We ran PBEsol on Co₆MgGe₃Si₃ [P6̄m2, #187] and found that its density of states within about 0.4 eV of the Fermi level is 0.538 states/eV per atom. When TiSSe [P6̄m2, #187] (at the lattice parameters of MoSSe) is calculated with PBE+D3(BJ), the density of states within about 0.4 eV of the Fermi level is 0.502 states/eV per atom. We ran PBE+D3(BJ) on SbB₅N₆ [R32, #155] (at the lattice parameters of AlB₅N₆) (remark: doubtful) and found that its density of states within about 0.4 eV of the Fermi level is 0.376 states/eV per atom. When Ta8C5 [R-3m] is calculated with LDA, the density of states within about 0.4 eV of the Fermi level is 0.432 states/eV per atom. We ran LDA on Hf₂CN [C2, #5] (+0.75% equibiaxial strain in (001)) and found that its density of states within about 0.4 eV of the Fermi level is 0.238 states/eV per atom. We ran PBE on ordered PdTe₀.₅Se₁.₅ [P2₁, #4] (+1.6% equibiaxial strain in (010)) and found that its density of states within about 0.4 eV of the Fermi level is 0.545 states/eV per atom. When Cu₈HfSc₃ [R3m, #160] (at the lattice parameters of Sc₃HfIr₈) is calculated with PBE+rVV10L, the density of states within about 0.4 eV of the Fermi level is 0.972 states/eV per atom. When MoW₂NbS₈ [Pmm2, #25] (+1% equibiaxial strain in (010)) is calculated with r2SCAN+D3(BJ), the density of states within about 0.4 eV of the Fermi level is 0.218 states/eV per atom, the energy relative to the unstrained cell is 2.932 meV/atom and the mean in-plane stress, positive in tension is 2.772 GPa. When Bi2Te [P-3m1] (+1.5% biaxial strain in the (0001) plane) is calculated with PBEsol (remark: doubtful), the density of states within about 0.4 eV of the Fermi level is 0.567 states/eV per atom. We ran LDA (VWN) on Pt₂PdFe [Pmmm, #47] and found that its density of states within about 0.4 eV of the Fermi level is 1.050 states/eV per atom and its largest spin moment on one atom is 3.186 μB. We ran optB86b-vdW on Ba [Im-3m] and found that its density of states within about 0.4 eV of the Fermi level is 1.408 states/eV per atom, its Drude plasma energy (mean over directions) is 3.074 eV and its resistivity times mean free path, ρλ (mean over directions) is 22.44 10⁻¹⁶ Ω m². We ran PBE on Al₆Cu₅Ag [Pmmm, #47] and found that its density of states within about 0.4 eV of the Fermi level is 0.274 states/eV per atom.